Computed values

We ran r2SCAN on Mg3TiIr4 (P4/mmm) and found that its real part of the dielectric constant at a wavelength of 633 nm is 6.6 and its imaginary permittivity ε″ at 633 nm is 24.
We ran r2SCAN on tetragonal Zr4RuIr3 (I4/mmm) and found that its real part of the dielectric constant at a wavelength of 633 nm is -2.0 and its imaginary permittivity ε″ at 633 nm is 19.
When Ga5P3Te3 (Pmm2) is calculated with r2SCAN+rVV10, the real part of the dielectric constant at a wavelength of 633 nm is 15 and the imaginary permittivity ε″ at 633 nm is 2.1.
When Sc5RhIr4 (P4/mmm) is calculated with r2SCAN, the real part of the dielectric constant at a wavelength of 633 nm is -9.3 and the imaginary permittivity ε″ at 633 nm is 12.
We ran r2SCAN on Ni8P2S (C2/m) and found that its real part of the dielectric constant at a wavelength of 633 nm is -4.0 and its imaginary permittivity ε″ at 633 nm is 20.
When tetragonal ZrTi2Ta (P4/mmm) is calculated with r2SCAN, the real part of the dielectric constant at a wavelength of 633 nm is -2.4 and the imaginary permittivity ε″ at 633 nm is 14.
We ran r2SCAN on tetragonal Ca2Ni3PdAs4 (P-4m2) and found that its real part of the dielectric constant at a wavelength of 633 nm is -7.1 and its imaginary permittivity ε″ at 633 nm is 10.
When tetragonal Sc5Ni2Pd (I4/mcm) is calculated with r2SCAN, the real part of the dielectric constant at a wavelength of 633 nm is -2.9 and the imaginary permittivity ε″ at 633 nm is 15.